First-principles data

formula	space group	case	theory	remark	result	lab value
Hf9V3WP	P63/mmc	-	PBE	-	largest spin moment on one atom 0.000 μB	-
K2W3O9 (potassium tungsten oxide)	P-3m1	-1% uniaxial deformation along [11-20]	PBEsol	-	mean transverse strain 0.287 %	-
PbS2O5	P2_1/c	in the PbSe2O5 lattice	PBEsol	-	mean distance to the nearest neighbour 1.658 Å; mean distance from the S site to its 3 nearest neighbours 1.585 Å	-
fluorite titania	-	-	PBE	-	mean electron mass 0.71 electron masses	TiO2 (anatase, I41/amd): electron mass = 1 m_e (smallest effective mass, slightly oxygen-deficient)
hafnium titanate	P-4m2	-	MS2	-	calculated smallest direct gap 2.891 eV	-
spinel FeNi2S4	-	(111) plane strained biaxially by +1.5%, remaining dimensions unchanged	PBEsol	-	density of states within about 0.4 eV of the Fermi level 0.578 states/eV per atom; energy relative to the unstrained cell 5.946 meV/atom; mean in-plane stress, positive in tension 4.503 GPa	-
MgBi2O5 (magnesium bismuth oxide)	Cmcm	at 6 GPa	PBEsol	-	volume 14.7 Å³ per atom	-
Ti5FeSn2 intermetallic	Amm2	at 15 GPa	PBEsol	-	net moment 0.09 μB per atom	-
YScLa2O6 (yttrium scandium lanthanum oxide)	P2_1/c	-	MACE-MPA-0 (machine-learned potential)	-	shear modulus (Hill average) 66.51 GPa; Young's modulus (Hill average) 173.2 GPa; Poisson's ratio (Hill average) 0.302; longitudinal speed of sound in a polycrystal 6.350 km/s; transverse speed of sound in a polycrystal 3.383 km/s; elastic Debye temperature 461.4 K	-
Al3GaSb4 (aluminum gallium antimonide)	P-43m	biaxially strained by -2% in the (001) plane	HSE06@PBE	-	calculated smallest direct gap 1.202 eV	-
ReSeTe	-	isolated sheet	PBE	without LO-TO splitting	top optical phonon 249 cm⁻¹	-
HfGeSi2O8	I-4m2	biaxially strained by -1.6% in the (001) plane	MACE-MPA-0+D3(BJ) (machine-learned potential)	-	energy relative to the unstrained cell 6.998 meV/atom; mean in-plane stress, positive in tension -7.169 GPa	-